RPBE gives Ga at the Σ3 (112)[1-10] symmetric tilt grain boundary in fcc Cu (one solute atom per 0.63 nm²) (remark: only its sign in r2SCAN was checked against measurements) a Rice-Wang change in the work of separation per solute atom (negative if embrittling) (solute left where the cleavage finds it) of -0.31 eV. r²SCAN+rVV10 gives Al solute at the Ir(111)∥BLG coincidence-lattice interface (one solute atom per 0.83 nm², matched at 13:16 surface cells, rotated by 13.9°, graphene strained by -0.5% and -0.5%) (remark: the same calculation in r2SCAN missed its lab check; an idealized interface, with no sites tried inside the graphene) a Rice-Wang change in the work of separation per solute atom (negative if embrittling) (solute on the graphene fracture surface) of 4.62 eV and a change in the work of separation per area (solute on the graphene fracture surface) of 0.89 J/m².